Crystal & Space group & Case & Method & Remark & Magnetic moment per atom [Bohr magnetons per atom] & experiment \\
\hline
manganese zinc cobalt germanide Mn$_2$ZnCoGe$_2$ & P-6m2, No. 187 & - & optB88-vdW & - & 0.91 & - \\
goethite (HFeO$_2$) & - & +3% (010) biaxial strain, out-of-plane dimension fixed & PBE & - & 0.00 & - \\
Eu-Co-In compound EuCo$_9$In$_2$ & P4/mbm, No. 127 & - & PBE+U & - & 0.48 & - \\
barium strontium manganese oxide BaSr$_4$Mn$_5$O$_{15}$ & R-3m, No. 166 & - & r2SCAN & - & 0.63 & - \\
Li$_2$FeSi$_2$O$_6$ & C2/c, No. 15 & - & r2SCAN & - & 0.36 & - \\
Bh CoPt & P-6m2 & - & r2SCAN & - & 1.15 & CoPt (tetragonal, P4/mmm): saturation moment per atom = 1.18 μB \\
Mn-Co-Pt-Ni compound MnCoPtNi & Pmmm, No. 47 & +4.5% (001) biaxial strain, out-of-plane dimension fixed & vdW-DF2 & - & 1.66 & - \\
Mo2NbReS8 & P-6m2 & -1.5% (0001) biaxial strain & LDA & - & 0.00 & - \\
platinum nickel oxide Pt$_3$NiO$_4$ & R-3, No. 148 & - & PBE+U & - & 0.18 & - \\
La2FeScO6 & R-3 & +3% uniaxial strain along [0001], other dimensions held & WC & - & 0.50 & - \\
sodium lithium cobalt oxide NaLiCoO$_2$ & P2$_1$/c, No. 14 & - & r2SCAN & - & 0.00 & - \\
corundum-type V2O3 & R-3c & spins ferromagnetic & PBE+U & doubtful: it relaxed to a cell whose proportions differ from the given one's by over 8% & 0.80 & - \\
iron cobalt boride FeCoB$_2$ & P2$_1$/m, No. 11 & - & LDA & - & 0.24 & - \\
chromium orthovanadate (CrVO$_4$) & I4$_1$md, No. 109 & +0.75% [100]/[001] shear strain & PBE & - & 0.50 & - \\
iron monoantimonide (FeSb) & Cmcm, No. 63 & (001) biaxial strain, ε = +0.5% & rSCAN & - & 0.00 & - \\
CaMn2S3 & P-3m1 & - & PBE & - & 1.62 & - \\